- a-InGaZnO₄ obtained at a quenching rate of 270 K ps⁻¹, In atom (neighbours O at 2.10, 2.13, 2.19, 2.26 and 2.55 Å; H at 1.78 Å; nearest metal Ga at 3.01 Å; 1.78 Å from the defect) at an O vacancy holding two H (charge 0; as two H on metals; the missing O was bonded to 2 In and 1 Ga; nearest metals Ga at 1.8 Å, In at 2.3 Å, Zn at 2.8 Å, In at 2.9 Å and Zn at 3.5 Å): LAK on r2SCAN geometries (remark: such values missed their lab check, which had only other elements; a learned potential made the glass; includes a lasting rearrangement of the glass) ¹¹⁵In nuclear quadrupole coupling constant (C_Q) 353 MHz, electric field gradient asymmetry parameter 0.86
- Cu₂O(100) with 5.6 bridging OH/nm² (model of native copper oxide), reaction Ru(PhEt)(Et-chd) → Ru(PhEt)* + Et-chd (Ru(PhEt)(Et-chd) = (1-ethyl-1,4-cyclohexadiene)(ethylbenzene)ruthenium), 10 Pa gas pressure, 1.43 nm² cell: transition-state theory on optB88-vdW//r2SCAN+rVV10 (remark: r2SCAN+rVV10 missed its lab check on sticking probabilities; a higher saddle may lie on the way; a lower path may exist; crowded by its periodic images; with estimated vibrations) log10 of the site-normalised net rate (s⁻¹) at 150 °C, parallel reactions not considered -16.8, log10 of the site-normalised net rate (s⁻¹) at 250 °C, parallel reactions not considered -14.1, log10 of the site-normalised net rate (s⁻¹) at 350 °C, parallel reactions not considered -12.2, log10 of the site-normalised net rate (s⁻¹) at 450 °C, parallel reactions not considered -10.9